Relaxed structures from a DFT study of Ni on Al's site at the threading mixed (a+c) dislocation in AlN (P63mc)

They can include metastable forms and reference structures, such as a clean host or a free molecule. Learned potentials proposed many of the starting structures, and made any amorphous part.

The defect in the dipole's cell (Al335N336Ni, charge +1, net moment 2 μB), relaxed in r2SCAN:
672
Lattice="18.421 -18.8895 1.8583 18.7425 18.8895 -2.6399 0 0 9.9566" pbc="T T T"
N 13.568 11.772 -1.65
N 22.894 11.659 -1.547
Al 27.484 7.242 -1.423
N 16.718 11.735 -1.442
N 19.835 11.696 -1.414
Al 25.936 9.86 -1.278
N 21.559 14.377 -1.272
N 15.343 14.489 -1.292
N 18.478 14.416 -1.221
Al 26.065 4.586 -1.06
Al 24.433 7.213 -1.09
Al 13.511 9.919 -1.114
Al 15.117 7.193 -0.985
Al 22.876 9.875 -1.002
Al 24.461 12.524 -1.022
N 20.388 17.097 -0.959
Al 23.035 4.523 -0.852
Al 18.264 7.209 -0.878
Al 21.368 7.202 -0.913
Al 16.665 9.91 -0.919
Al 19.792 9.893 -0.883
Al 15.165 12.64 -0.878
N 17.305 17.148 -0.931
Al 27.899 2.038 -0.781
Al 16.837 4.51 -0.795
Al 19.959 4.516 -0.773
Al 18.312 12.596 -0.771
Al 21.41 12.57 -0.815
Al 31.419 1.247 -0.653
Al 24.848 1.856 -0.692
Al 34.501 0.989 -0.623
Al 18.682 1.817 -0.584
Al 21.769 1.82 -0.615
Al 16.981 15.329 -0.552
Al 20.078 15.283 -0.557
Al 29.589 -0.479 -0.536
Al 26.659 -0.797 -0.422
N 31.866 4.675 -0.324
Al 18.908 18.009 -0.252
Al 9.441 0.45 -0.068
Al 33.412 3.709 -0.098
Al 28.664 -3.418 0.013
N 7.098 4.416 -0.009
N 30.522 -4.241 0.111
Al 6.552 0.777 0.06
Al 3.496 0.867 0.071
Al 27.197 -6.252 0.172
Al 13.179 -3.684 0.228
N 28.969 4.657 0.307
N 8.839 7.104 0.31
Al 5.432 3.537 0.394
N 10.377 4.271 0.486
N 27.432 7.259 0.456
N 10.413 9.923 0.475
Al 30.394 -6.182 0.606
N 8.716 -4.666 0.626
Al 8.622 3.43 0.607
N 25.894 9.887 0.606
Al 11.767 -6.372 0.7
Al 30.54 3.911 0.711
Al 7.197 6.206 0.706
N 11.968 7.118 0.668
N 7.171 -7.273 0.785
N 26.05 4.565 0.82
N 24.411 7.215 0.797
N 13.524 9.943 0.801
Al 29.011 6.416 0.87
N 15.129 7.19 0.927
N 22.848 9.892 0.89
N 24.409 12.564 0.865
Al 10.256 -9.018 0.966
Al 10.271 -3.875 0.991
N 32.65 -1.585 0.962
N 13.681 4.411 0.97
N 23.044 4.509 1.039
N 18.271 7.207 1.025
N 21.364 7.202 0.982
Al 27.469 9.015 1.03
N 16.667 9.922 0.987
N 19.779 9.905 1.016
N 15.158 12.662 1.027
N 27.949 1.962 1.101
N 16.857 4.493 1.112
N 19.976 4.504 1.127
Al 10.364 6.121 1.052
N 18.286 12.618 1.131
N 21.371 12.598 1.081
Al 8.744 -6.413 1.195
N 5.819 -4.574 1.166
Al 32.297 -3.404 1.17
N 31.448 1.365 1.241
N 24.876 1.827 1.206
Al 11.939 8.966 1.22
N 29.565 -0.521 1.331
N 34.507 1.029 1.282
N 12.504 1.61 1.331
N 15.609 1.761 1.313
N 18.705 1.799 1.318
N 21.794 1.801 1.285
Al 25.979 6.353 1.295
N 20.015 15.318 1.343
Al 27.616 3.752 1.373
Al 13.559 6.253 1.43
Al 24.408 8.989 1.365
Al 13.528 11.768 1.411
N 16.911 15.351 1.351
N 7.793 -1.968 1.499
N 20.527 -0.909 1.519
N 23.609 -0.899 1.492
N 26.67 -0.833 1.465
Al 12.163 3.436 1.546
Al 22.928 6.308 1.537
Al 15.084 9.014 1.484
Al 22.911 11.654 1.543
N 4.724 -1.836 1.611
N 11.322 -1.331 1.632
N 14.355 -0.997 1.631
N 17.442 -0.92 1.561
Al 34.276 -0.796 1.649
Al 24.613 3.638 1.625
Al 16.718 6.309 1.605
Al 19.841 6.309 1.635
Al 18.227 9.008 1.596
Al 21.334 8.989 1.556
Al 16.703 11.717 1.63
N 18.85 18.048 1.646
N 22.324 -14.388 1.715
N 19.206 -14.34 1.73
Al 7.382 -3.749 1.726
N 19.246 -3.616 1.743
N 22.345 -3.618 1.715
Al 15.324 3.579 1.72
Al 21.55 3.611 1.743
Al 19.833 11.684 1.665
N 25.476 -3.59 1.756
Al 31.319 -0.507 1.774
N 9.414 0.484 1.794
Al 26.481 1.008 1.85
Al 18.453 3.611 1.773
N 33.386 3.784 1.772
Al 15.278 14.444 1.756
Al 21.544 14.355 1.812
N 16.151 -14.271 1.883
N 20.933 -11.687 1.871
N 24.082 -11.735 1.932
N 22.552 -9.02 1.93
N 20.942 -6.318 1.865
N 24.07 -6.321 1.9
N 16.176 -3.636 1.856
N 28.69 -3.479 1.94
N 6.56 0.818 1.949
Al 23.375 0.921 1.918
Al 29.601 1.422 1.907
Al 18.451 14.387 1.855
Al 18.843 -17.979 1.96
N 17.835 -11.646 1.967
N 19.432 -8.993 1.952
N 17.845 -6.31 1.952
Al 4.395 -3.644 1.986
Al 14.13 0.831 2.009
N 3.513 0.895 1.97
Al 17.199 0.895 1.986
Al 20.284 0.905 1.963
Al 33.049 2.002 2.039
N 16.343 -8.981 2.122
N 25.697 -9.027 2.056
N 27.223 -6.274 2.071
N 13.153 -3.759 2.095
Al 28.296 -1.605 2.135
Al 17.285 17.116 2.142
Al 20.363 17.071 2.117
Al 20.732 -15.297 2.219
N 14.767 -11.609 2.235
N 14.78 -6.342 2.176
Al 19.018 -1.804 2.198
Al 22.101 -1.799 2.164
Al 25.192 -1.757 2.16
Al 11.174 0.52 2.179
Al 17.664 -15.257 2.299
Al 15.949 -1.826 2.277
Al 9.488 -1.493 2.335
Al 6.343 -1.019 2.283
Al 3.243 -0.925 2.346
N 5.455 3.573 2.301
Al 19.374 -12.581 2.449
Al 22.474 -12.618 2.426
N 13.268 -8.973 2.438
Al 17.74 -4.508 2.444
Al 20.812 -4.507 2.363
Al 23.927 -4.498 2.373
Al 12.901 -1.97 2.391
Al 20.983 -9.903 2.507
Al 19.405 -7.2 2.516
Al 22.506 -7.213 2.484
N 30.415 -6.134 2.516
Al 27.096 -4.427 2.464
N 8.639 3.438 2.499
N 30.409 3.706 2.477
Al 16.319 -12.535 2.635
Al 17.901 -9.879 2.612
Al 24.104 -9.932 2.554
Al 25.644 -7.199 2.589
N 11.715 -6.341 2.579
Al 14.719 -4.552 2.646
N 7.227 6.227 2.615
N 11.725 -11.595 2.652
Al 16.345 -7.203 2.684
Al 8.194 1.592 2.654
Al 5.112 1.742 2.663
Al 2.031 1.801 2.669
N 28.956 6.371 2.749
Al 27.246 -9.949 2.757
N 10.205 -8.993 2.846
N 10.143 -3.658 2.762
Al 31.959 4.607 2.793
Al 14.84 -9.854 2.869
Al 28.793 -7.125 2.879
N 27.423 8.987 2.913
Al 13.295 -12.479 3.022
Al 13.296 -7.207 3.001
N 32.18 -3.45 3.044
N 10.42 6.127 2.975
N 8.687 -6.359 3.074
Al 11.703 -4.553 3.095
Al 30.472 -4.315 3.126
Al 7.101 4.374 3.053
N 11.971 8.965 3.136
N 27.521 3.676 3.238
N 25.928 6.318 3.181
Al 11.788 -9.85 3.253
N 13.584 6.244 3.34
N 24.37 8.972 3.253
N 13.524 11.808 3.329
Al 10.263 -7.245 3.441
N 12.143 3.449 3.437
Al 29.081 4.632 3.421
N 22.888 6.284 3.431
Al 8.808 7.086 3.37
N 15.093 9.023 3.392
N 22.891 11.66 3.432
N 34.218 -0.774 3.54
N 24.55 3.598 3.516
N 16.712 6.3 3.51
N 19.816 6.294 3.535
N 18.22 9.012 3.498
N 21.313 8.985 3.452
Al 10.376 9.91 3.536
N 16.702 11.746 3.538
N 7.28 -3.663 3.592
N 31.294 -0.546 3.647
N 15.301 3.561 3.626
N 21.503 3.58 3.642
Al 10.419 4.293 3.57
Al 27.483 7.245 3.555
N 19.829 11.699 3.564
Al 8.835 -4.623 3.744
N 18.419 3.587 3.676
Al 11.948 7.122 3.728
Al 25.935 9.861 3.7
N 21.552 14.378 3.707
N 15.263 14.508 3.679
N 23.327 0.882 3.82
N 26.429 0.967 3.751
N 29.547 1.333 3.795
N 18.459 14.418 3.758
N 18.856 -17.951 3.862
Al 7.218 -7.254 3.883
N 4.321 -3.598 3.877
N 14.102 0.798 3.904
N 17.163 0.863 3.885
N 20.241 0.872 3.864
N 33.029 2.046 3.919
Al 26.063 4.588 3.917
Al 24.432 7.215 3.888
Al 13.497 9.938 3.857
N 28.232 -1.653 4.017
Al 32.631 -1.667 4.026
Al 13.656 4.45 4.031
Al 15.113 7.199 3.991
Al 22.874 9.876 3.976
Al 24.46 12.525 3.956
N 17.293 17.149 4.044
N 20.382 17.097 4.019
N 20.748 -15.271 4.122
N 18.976 -1.837 4.097
N 22.06 -1.833 4.064
N 25.153 -1.796 4.06
N 11.154 0.552 4.054
Al 23.033 4.525 4.125
Al 18.261 7.212 4.099
Al 21.367 7.204 4.065
Al 16.658 9.916 4.057
Al 19.789 9.895 4.095
Al 15.138 12.653 4.091
N 17.667 -15.228 4.194
N 15.907 -1.865 4.173
N 9.429 -1.384 4.237
N 6.282 -0.964 4.186
N 3.182 -0.88 4.246
Al 27.895 2.041 4.191
Al 16.836 4.512 4.182
Al 19.958 4.518 4.205
Al 18.303 12.598 4.208
Al 21.407 12.571 4.163
N 19.373 -12.562 4.346
N 22.487 -12.595 4.329
Al 5.832 -4.596 4.264
N 17.697 -4.536 4.338
N 20.779 -4.531 4.263
N 23.899 -4.521 4.278
N 12.881 -2.024 4.27
Al 31.414 1.238 4.322
Al 24.841 1.863 4.282
N 20.979 -9.896 4.407
N 19.38 -7.21 4.412
N 22.497 -7.22 4.388
N 27.054 -4.459 4.357
Al 29.565 -0.476 4.442
Al 34.492 0.982 4.352
Al 12.504 1.674 4.401
Al 15.591 1.79 4.387
Al 18.68 1.818 4.393
Al 21.766 1.821 4.363
Al 16.953 15.333 4.413
Al 20.069 15.284 4.419
N 16.301 -12.513 4.521
N 17.879 -9.873 4.504
N 24.118 -9.925 4.462
N 25.654 -7.208 4.502
N 14.657 -4.588 4.53
Al 26.629 -0.772 4.543
N 8.141 1.657 4.545
Al 17.377 -17.037 4.587
N 16.302 -7.217 4.572
Al 7.74 -2.043 4.598
Al 17.422 -0.896 4.639
Al 20.499 -0.889 4.596
Al 23.574 -0.873 4.571
N 1.982 1.842 4.568
N 5.068 1.79 4.562
N 27.277 -9.952 4.674
Al 4.694 -1.868 4.689
Al 11.292 -1.213 4.727
Al 14.34 -0.955 4.707
N 31.876 4.683 4.657
Al 18.901 18.009 4.725
Al 19.246 -14.372 4.812
Al 22.346 -14.417 4.789
N 14.801 -9.862 4.755
N 28.825 -7.128 4.798
Al 19.226 -3.598 4.822
Al 22.311 -3.598 4.788
Al 25.422 -3.562 4.817
N 13.249 -12.503 4.9
Al 20.947 -11.7 4.949
N 13.239 -7.235 4.885
Al 20.929 -6.306 4.943
Al 16.172 -3.609 4.942
Al 28.52 -3.389 4.889
Al 9.441 0.45 4.91
Al 33.413 3.706 4.881
Al 16.213 -14.308 4.975
Al 24.075 -11.75 5.001
Al 19.441 -8.991 5.034
Al 22.543 -9.019 5.003
Al 17.848 -6.297 5.036
Al 24.04 -6.306 4.971
N 11.619 -4.632 4.963
N 30.287 -4.25 5.028
Al 6.551 0.777 5.038
Al 3.494 0.867 5.05
N 7.098 4.415 4.969
Al 17.871 -11.659 5.054
N 11.741 -9.875 5.134
Al 25.673 -9.03 5.121
Al 27.174 -6.238 5.138
Al 16.37 -8.978 5.211
Al 13.179 -3.683 5.206
Al 14.823 -11.629 5.329
N 10.204 -7.277 5.321
Al 14.8 -6.321 5.27
N 28.968 4.667 5.282
N 8.839 7.103 5.289
Al 5.431 3.536 5.372
N 27.432 7.262 5.435
Al 13.312 -8.983 5.532
N 10.376 4.271 5.464
N 10.409 9.92 5.454
Al 30.326 -6.111 5.566
N 8.715 -4.665 5.605
Al 8.622 3.43 5.585
N 11.968 7.117 5.646
N 25.894 9.888 5.585
Al 11.767 -6.371 5.678
Al 30.541 3.923 5.675
Al 7.197 6.205 5.684
Al 11.786 -11.62 5.751
N 7.17 -7.272 5.763
N 26.048 4.569 5.797
Al 29.011 6.422 5.848
N 24.41 7.217 5.775
N 13.536 9.927 5.773
N 24.41 12.564 5.843
Al 10.255 -9.017 5.944
N 32.612 -1.617 5.949
N 13.68 4.41 5.948
N 15.131 7.185 5.904
N 22.849 9.892 5.868
Al 10.271 -3.874 5.969
N 23.04 4.513 6.017
Al 10.364 6.12 6.03
N 18.271 7.206 6.003
N 21.364 7.203 5.96
Al 27.469 9.017 6.008
N 16.669 9.918 5.965
N 19.78 9.904 5.994
N 15.172 12.666 6.003
N 5.817 -4.574 6.144
N 27.948 1.973 6.074
N 16.857 4.491 6.09
N 19.974 4.505 6.105
N 18.292 12.618 6.11
N 21.373 12.598 6.059
Al 8.743 -6.413 6.174
Al 32.184 -3.42 6.165
N 31.449 1.358 6.216
N 24.864 1.841 6.182
Al 11.943 8.964 6.195
N 29.545 -0.509 6.312
N 34.501 1.023 6.257
N 12.503 1.61 6.309
N 15.608 1.76 6.291
N 18.703 1.799 6.296
N 21.79 1.803 6.263
Al 27.617 3.762 6.347
Al 25.978 6.356 6.274
Al 24.408 8.99 6.343
N 20.025 15.32 6.318
N 16.94 15.357 6.318
N 26.615 -0.778 6.435
Al 13.56 6.251 6.408
Al 13.558 11.737 6.392
N 17.327 -16.999 6.483
N 7.792 -1.968 6.477
N 17.439 -0.92 6.54
N 20.52 -0.908 6.497
N 23.592 -0.895 6.47
Al 12.163 3.435 6.524
Al 22.927 6.31 6.515
Al 15.09 9.004 6.461
Al 21.335 8.989 6.534
Al 22.912 11.654 6.521
N 4.721 -1.835 6.589
N 11.321 -1.331 6.61
N 14.354 -0.997 6.609
Al 34.261 -0.803 6.619
Al 24.609 3.647 6.605
Al 16.72 6.307 6.583
Al 19.842 6.309 6.613
Al 18.23 9.005 6.574
Al 16.713 11.71 6.606
Al 19.837 11.683 6.643
N 18.858 18.049 6.624
N 22.323 -14.388 6.694
N 19.206 -14.34 6.708
Al 7.38 -3.749 6.704
N 19.24 -3.616 6.722
N 22.33 -3.617 6.693
N 25.425 -3.589 6.731
N 28.187 -3.292 6.685
Al 15.324 3.578 6.698
Al 21.548 3.612 6.722
N 20.933 -11.688 6.85
N 20.94 -6.318 6.844
N 16.174 -3.636 6.835
Al 31.299 -0.505 6.752
N 9.413 0.484 6.772
Al 26.466 1.044 6.832
Al 18.453 3.61 6.751
N 33.386 3.778 6.751
Al 15.356 14.431 6.763
Al 18.469 14.387 6.831
Al 21.55 14.355 6.79
Al 18.84 -17.981 6.939
N 16.152 -14.272 6.861
N 24.082 -11.737 6.911
N 17.836 -11.646 6.946
N 19.431 -8.993 6.931
N 22.551 -9.022 6.908
N 17.844 -6.31 6.931
N 24.063 -6.322 6.879
N 6.559 0.818 6.928
N 3.511 0.895 6.948
Al 20.282 0.906 6.942
Al 23.37 0.925 6.896
Al 29.612 1.463 6.893
N 25.696 -9.03 7.033
Al 4.391 -3.644 6.964
Al 14.129 0.831 6.987
Al 17.198 0.895 6.964
Al 33.049 1.997 7.016
N 16.344 -8.981 7.1
N 27.213 -6.263 7.058
N 13.153 -3.759 7.073
Al 22.092 -1.797 7.143
Al 25.172 -1.747 7.134
Al 28.218 -1.501 7.116
Al 17.298 17.12 7.121
Al 20.369 17.071 7.096
Al 20.732 -15.298 7.197
N 14.77 -11.607 7.213
N 14.779 -6.342 7.154
Al 19.014 -1.803 7.177
Al 11.173 0.52 7.157
Al 17.663 -15.258 7.277
Al 20.804 -4.509 7.343
Al 15.947 -1.826 7.255
Al 9.488 -1.492 7.313
Al 6.342 -1.019 7.261
Al 3.24 -0.925 7.323
N 5.454 3.573 7.279
Al 19.374 -12.582 7.428
Al 22.474 -12.619 7.404
N 13.268 -8.972 7.416
Al 17.738 -4.508 7.423
Al 23.898 -4.501 7.356
Al 12.901 -1.97 7.37
N 30.404 3.689 7.439
Al 20.982 -9.904 7.486
Al 24.103 -9.934 7.532
Al 19.404 -7.201 7.494
Al 22.502 -7.216 7.462
N 30.439 -6.201 7.51
Al 27 -4.447 7.5
N 8.638 3.438 7.477
Al 16.319 -12.536 7.613
N 11.727 -11.593 7.631
Al 17.901 -9.88 7.59
Al 25.637 -7.207 7.565
N 11.716 -6.341 7.557
Al 14.718 -4.552 7.624
Al 8.193 1.592 7.633
Al 5.111 1.742 7.641
Al 2.03 1.801 7.647
N 7.227 6.228 7.593
Al 27.245 -9.952 7.736
Al 16.345 -7.203 7.662
N 10.144 -3.657 7.74
N 28.958 6.364 7.728
Al 14.841 -9.853 7.847
N 10.205 -8.993 7.825
Al 31.955 4.597 7.768
Al 28.79 -7.135 7.862
N 27.424 8.985 7.891
Al 13.298 -12.474 8.002
Al 13.297 -7.207 7.979
Al 7.101 4.374 8.032
N 10.42 6.126 7.953
N 8.688 -6.359 8.052
Al 11.703 -4.552 8.073
N 32.267 -3.408 8.11
N 11.978 8.961 8.113
Al 11.789 -9.848 8.231
N 27.522 3.672 8.215
N 25.929 6.316 8.16
N 24.371 8.971 8.232
Ni 30.787 -4.51 8.276
N 13.586 6.242 8.319
Al 8.809 7.086 8.35
Al 10.263 -7.245 8.419
N 12.143 3.449 8.416
Al 29.084 4.624 8.402
N 22.889 6.283 8.41
N 15.103 9.012 8.373
N 21.315 8.983 8.43
N 34.24 -0.762 8.511
N 24.553 3.594 8.497
Al 10.419 4.292 8.548
N 16.715 6.297 8.489
N 19.818 6.293 8.513
N 18.225 9.008 8.477
Al 10.385 9.904 8.517
N 7.281 -3.663 8.57
N 31.308 -0.53 8.62
N 15.302 3.56 8.605
N 21.505 3.579 8.621
Al 8.835 -4.623 8.722
N 26.441 0.956 8.738
N 18.42 3.586 8.655
Al 11.95 7.118 8.707
N 18.853 -17.952 8.84
N 20.244 0.871 8.843
N 23.332 0.88 8.798
N 29.552 1.336 8.779
Al 7.219 -7.253 8.861
N 4.324 -3.598 8.855
N 14.103 0.797 8.882
N 17.165 0.862 8.864
N 33.034 2.049 8.898
N 22.068 -1.833 9.045
N 25.171 -1.798 9.037
N 28.281 -1.688 9.014
Al 32.659 -1.616 9.028
N 11.154 0.552 9.032
Al 13.657 4.448 9.009
N 20.747 -15.271 9.1
N 18.979 -1.838 9.076
N 17.666 -15.23 9.172
Al 5.835 -4.596 9.242
N 20.787 -4.53 9.243
N 12.882 -2.025 9.248
N 15.908 -1.865 9.151
N 9.43 -1.384 9.215
N 6.283 -0.963 9.164
N 3.185 -0.879 9.224
N 19.372 -12.562 9.324
N 22.488 -12.594 9.307
N 17.699 -4.536 9.317
N 23.924 -4.518 9.263
N 20.98 -9.895 9.385
N 24.121 -9.922 9.44
N 19.382 -7.209 9.39
N 22.503 -7.218 9.367
N 27.139 -4.437 9.403
Al 12.504 1.673 9.379
Al 15.592 1.789 9.366
N 16.3 -12.514 9.499
N 17.88 -9.873 9.482
N 25.668 -7.203 9.478
N 14.658 -4.589 9.508
N 8.142 1.657 9.524
N 1.984 1.843 9.546
N 5.069 1.79 9.54
Al 17.373 -17.039 9.563
N 16.303 -7.218 9.551
Al 7.741 -2.043 9.577
Al 17.424 -0.897 9.618
Al 20.504 -0.89 9.575
Al 23.586 -0.875 9.55
N 14.8 -9.864 9.734
N 27.281 -9.95 9.653
Al 4.696 -1.868 9.667
Al 11.292 -1.213 9.705
Al 14.341 -0.955 9.686
Al 19.245 -14.372 9.79
Al 22.346 -14.417 9.768
N 28.855 -7.125 9.778
Al 19.23 -3.598 9.801
Al 22.321 -3.598 9.769
Al 25.448 -3.552 9.816
N 13.247 -12.51 9.88
Al 20.947 -11.7 9.928
N 13.24 -7.236 9.863
Al 20.932 -6.306 9.922
N 11.619 -4.633 9.942
Al 16.174 -3.61 9.92
Al 16.212 -14.31 9.953
Al 17.87 -11.659 10.032
Al 24.076 -11.749 9.98
Al 19.441 -8.99 10.012
Al 22.545 -9.018 9.983
Al 17.849 -6.297 10.015
Al 24.049 -6.307 9.952
N 11.741 -9.877 10.113
Al 25.677 -9.028 10.102
Al 16.37 -8.98 10.189
Al 14.8 -6.322 10.249
Al 14.821 -11.633 10.308
N 10.205 -7.277 10.299
Al 13.311 -8.984 10.511
Al 11.786 -11.622 10.73
N 17.331 -16.996 11.461
